Compound  Symmetry  Functional  Calculated E$_{gap}$ [eV]  measured
TaSe2  P-3  r²SCAN+rVV10  0.00  TaSe2 (phase not stated): band gap = 0 eV (a metal, no gap)